When manganese sulphate (space group I4̄) is calculated with r²SCAN+U, the largest site-resolved magnetic moment is 4.12 μB, the magnetization is 0.00 T and the energy advantage of parallel spin alignment over the best alternative arrangement is -3 meV per magnetic atom. Experimentally, MnSO4 (orthorhombic, Cmcm) has an ordered moment of 4.8 μB (for Mn, 4.2 K).
When Cr(SO₄)Cl (space group P4/nmm) is calculated with r2SCAN meta-GGA, the largest site-resolved magnetic moment is 2.41 μB, the magnetization is 0.00 T and the energy advantage of parallel spin alignment over the best alternative arrangement is -26 meV per magnetic atom.
We ran r2SCAN meta-GGA on CuCo3Os4O12 (space group Im-3) and found that its largest site-resolved magnetic moment is 1.95 μB, its magnetization is 0.00 T and its magnitude of the spin polarisation of the Fermi-level density of states is 85 %.
We ran r²SCAN+U on CuCoF₆ (space group C2/m) and found that its largest site-resolved magnetic moment is 3.07 μB.